Hf2CrIn [P4/mmm] | DFT (r2SCAN) | magnitude of CQ(Cr): 19.6 MHz | position of the highest-frequency peak in the chromium NQR spectrum: 9.81 MHz | zz component of the In electric-field-gradient tensor in its principal axis system: -2.13 ×10²¹ V/m² | In quadrupolar asymmetry parameter ηQ: 0.00 | magnitude of CQ(In): 39.7 MHz | position of the highest-frequency peak in the indium NQR spectrum: 6.61 MHz
Ca2GaTaO6 [C2/m] | DFT (r2SCAN) | magnitude of CQ(Ga): 3.79 MHz | position of the highest-frequency peak in the gallium NQR spectrum: 2.18 MHz | zz component of the Ta electric-field-gradient tensor in its principal axis system: 4.37 ×10²¹ V/m² | Ta quadrupolar asymmetry parameter ηQ: 0.98 | magnitude of CQ(Ta): 335 MHz | position of the highest-frequency peak in the tantalum NQR spectrum: 64.2 MHz
LaNbRu2 [P4/mmm] | DFT (r2SCAN) | magnitude of CQ(Nb): 10.8 MHz | position of the highest-frequency peak in the niobium NQR spectrum: 1.79 MHz | zz component of the Ru electric-field-gradient tensor in its principal axis system: 2.11 ×10²¹ V/m² | Ru quadrupolar asymmetry parameter ηQ: 0.00 | magnitude of CQ(Ru): 23.5 MHz | position of the highest-frequency peak in the ruthenium NQR spectrum: 7.05 MHz
Li2ThGeSe4 [P2/m] | DFT (r2SCAN) | magnitude of CQ(Ge): 8.00 MHz | position of the highest-frequency peak in the germanium NQR spectrum: 1.33 MHz
Ca2Pd4Ga3Al [P-4m2] | DFT (r2SCAN) | magnitude of CQ(Al): 4.99 MHz | position of the highest-frequency peak in the aluminum NQR spectrum: 1.50 MHz
Cs2NaRhH6 [P-3m1] | DFT (r2SCAN) | magnitude of CQ(Na): 8.98 MHz | position of the highest-frequency peak in the sodium NQR spectrum: 4.49 MHz | zz component of the Rh electric-field-gradient tensor in its principal axis system: 2.32 ×10²¹ V/m² | Rh quadrupolar asymmetry parameter ηQ: 0.00 | zz component of the H electric-field-gradient tensor in its principal axis system: 0.97 ×10²¹ V/m² | H quadrupolar asymmetry parameter ηQ: 0.12
InTiVF6 [C2/c] | r²SCAN+U | magnitude of CQ(Ti): 48.1 MHz | position of the highest-frequency peak in the titanium NQR spectrum: 10.2 MHz | zz component of the V electric-field-gradient tensor in its principal axis system: 1.28 ×10²¹ V/m² | V quadrupolar asymmetry parameter ηQ: 0.21 | magnitude of CQ(V): 1.60 MHz | position of the highest-frequency peak in the vanadium NQR spectrum: 0.342 MHz
C4H4BrCuO4PS [P2_1/c] | r²SCAN+rVV10 | magnitude of CQ(Br): 558 MHz | position of the highest-frequency peak in the bromine NQR spectrum: 280 MHz
Rb2KOBr [P4/mmm] | r²SCAN+rVV10 | magnitude of CQ(K): 15.5 MHz | position of the highest-frequency peak in the potassium NQR spectrum: 7.73 MHz | zz component of the O electric-field-gradient tensor in its principal axis system: 0.47 ×10²¹ V/m² | O quadrupolar asymmetry parameter ηQ: 0.00 | magnitude of CQ(O): 0.288 MHz | position of the highest-frequency peak in the oxygen NQR spectrum: 0.086 MHz
MgZrRh [Pnma] | DFT (r2SCAN) | magnitude of CQ(Zr): 7.54 MHz | position of the highest-frequency peak in the zirconium NQR spectrum: 2.22 MHz | zz component of the Rh electric-field-gradient tensor in its principal axis system: 6.39 ×10²¹ V/m² | Rh quadrupolar asymmetry parameter ηQ: 0.63
RbK2(CO3)2 [R-3m] | DFT (r2SCAN) | magnitude of CQ(K): 1.60 MHz | position of the highest-frequency peak in the potassium NQR spectrum: 0.802 MHz | zz component of the C electric-field-gradient tensor in its principal axis system: 3.08 ×10²¹ V/m² | C quadrupolar asymmetry parameter ηQ: 0.00 | zz component of the O electric-field-gradient tensor in its principal axis system: 9.32 ×10²¹ V/m² | O quadrupolar asymmetry parameter ηQ: 0.25
HfTa2Mn9 [R-3m] | DFT (r2SCAN) | magnitude of CQ(Ta): 245 MHz | position of the highest-frequency peak in the tantalum NQR spectrum: 49.6 MHz
MgBi2 [Cmcm] | r²SCAN+rVV10 | magnitude of CQ(Bi): 253 MHz | position of the highest-frequency peak in the bismuth NQR spectrum: 41.1 MHz
InGa5Al [P4/mmm] | DFT (r2SCAN) | magnitude of CQ(Al): 0.508 MHz | position of the highest-frequency peak in the aluminum NQR spectrum: 0.152 MHz
Hf4C2TeS [P-6m2] | DFT (r2SCAN) | magnitude of CQ(S): 3.49 MHz | position of the highest-frequency peak in the sulfur NQR spectrum: 1.75 MHz
SrCuGaSi2 [I-4m2] | DFT (r2SCAN) | magnitude of CQ(Cu): 12.9 MHz | position of the highest-frequency peak in the copper NQR spectrum: 6.45 MHz | zz component of the Ga electric-field-gradient tensor in its principal axis system: -5.03 ×10²¹ V/m² | Ga quadrupolar asymmetry parameter ηQ: 0.00 | magnitude of CQ(Ga): 20.8 MHz | position of the highest-frequency peak in the gallium NQR spectrum: 10.4 MHz
C24H34CoN2O10 [P-1] | r²SCAN+rVV10 | magnitude of CQ(Co): 123 MHz | position of the highest-frequency peak in the cobalt NQR spectrum: 25.0 MHz
gadolinium oxyhydroxide (GdO(OH)) [P2_1/m] | DFT (r2SCAN) | magnitude of CQ(H): 0.313 MHz | position of the highest-frequency peak in the hydrogen NQR spectrum: 0.235 MHz
Au2PdAl [Fmmm] | DFT (r2SCAN) | magnitude of CQ(Al): 6.20 MHz | position of the highest-frequency peak in the aluminum NQR spectrum: 1.76 MHz
ScZnSi [P6_3/mmc] | DFT (r2SCAN) | magnitude of CQ(Zn): 14.4 MHz | position of the highest-frequency peak in the zinc NQR spectrum: 4.33 MHz | zz component of the Si electric-field-gradient tensor in its principal axis system: 0.86 ×10²¹ V/m² | Si quadrupolar asymmetry parameter ηQ: 0.00
BiCu2GaSe4 [I-42m] | r²SCAN+rVV10 | magnitude of CQ(Cu): 1.35 MHz | position of the highest-frequency peak in the copper NQR spectrum: 0.674 MHz | zz component of the Ga electric-field-gradient tensor in its principal axis system: -2.56 ×10²¹ V/m² | Ga quadrupolar asymmetry parameter ηQ: 0.00 | magnitude of CQ(Ga): 10.6 MHz | position of the highest-frequency peak in the gallium NQR spectrum: 5.29 MHz
NaCuCrCl6 [C2] | r²SCAN+U | magnitude of CQ(Cu): 103 MHz | position of the highest-frequency peak in the copper NQR spectrum: 51.7 MHz | zz component of the Cr electric-field-gradient tensor in its principal axis system: 2.06 ×10²¹ V/m² | Cr quadrupolar asymmetry parameter ηQ: 0.03 | magnitude of CQ(Cr): 7.47 MHz | position of the highest-frequency peak in the chromium NQR spectrum: 3.74 MHz
BaLaCuS3 [Pnma] | DFT (r2SCAN) | magnitude of CQ(La): 33.2 MHz | position of the highest-frequency peak in the lanthanum NQR spectrum: 6.82 MHz | zz component of the Cu electric-field-gradient tensor in its principal axis system: -3.79 ×10²¹ V/m² | Cu quadrupolar asymmetry parameter ηQ: 0.15 | magnitude of CQ(Cu): 20.2 MHz | position of the highest-frequency peak in the copper NQR spectrum: 10.1 MHz
Ca2MnPt3Ga4 [P-4m2] | DFT (r2SCAN) | magnitude of CQ(Mn): 16.1 MHz | position of the highest-frequency peak in the manganese NQR spectrum: 4.82 MHz
ScNi12B6 [R-3m] | DFT (r2SCAN) | magnitude of CQ(B): 0.613 MHz | position of the highest-frequency peak in the boron NQR spectrum: 0.320 MHz
Ba2TiTaO6 [Immm] | r²SCAN+U | magnitude of CQ(Ti): 44.3 MHz | position of the highest-frequency peak in the titanium NQR spectrum: 9.38 MHz | zz component of the Ta electric-field-gradient tensor in its principal axis system: -3.85 ×10²¹ V/m² | Ta quadrupolar asymmetry parameter ηQ: 0.40 | magnitude of CQ(Ta): 295 MHz | position of the highest-frequency peak in the tantalum NQR spectrum: 62.1 MHz
NiAu2GaO4 [P-3m1] | r²SCAN+U | magnitude of CQ(Ga): 15.1 MHz | position of the highest-frequency peak in the gallium NQR spectrum: 7.57 MHz
C7H9Cl2GaN [C2/m] | r²SCAN+rVV10 | magnitude of CQ(Ga): 41.2 MHz | position of the highest-frequency peak in the gallium NQR spectrum: 20.8 MHz | zz component of the Cl electric-field-gradient tensor in its principal axis system: 14.5 ×10²¹ V/m² | Cl quadrupolar asymmetry parameter ηQ: 0.09 | magnitude of CQ(Cl): 28.6 MHz | position of the highest-frequency peak in the chlorine NQR spectrum: 14.3 MHz
Ca4MgGa2 [R-3m] | DFT (r2SCAN) | magnitude of CQ(Ga): 3.93 MHz | position of the highest-frequency peak in the gallium NQR spectrum: 1.96 MHz
alpha-Sr2CrO4 | r²SCAN+U | magnitude of CQ(Cr): 30.7 MHz | position of the highest-frequency peak in the chromium NQR spectrum: 15.8 MHz
Ba3Ga3TaSi2O14 [P321] | DFT (r2SCAN) | magnitude of CQ(Ga): 28.4 MHz | position of the highest-frequency peak in the gallium NQR spectrum: 14.2 MHz | zz component of the Ta electric-field-gradient tensor in its principal axis system: -11.8 ×10²¹ V/m² | Ta quadrupolar asymmetry parameter ηQ: 0.00 | magnitude of CQ(Ta): 907 MHz | position of the highest-frequency peak in the tantalum NQR spectrum: 194 MHz
C6H11AlCl2O [P-1] | r²SCAN+rVV10 | magnitude of CQ(O): 7.90 MHz | position of the highest-frequency peak in the oxygen NQR spectrum: 2.19 MHz